First-principles data

With DFT-PBEsol, we obtain for 4H diamond (C) (P63/mmc) a softest optical mode frequency at q = 0 (negative if unstable) of 388.9 1/cm.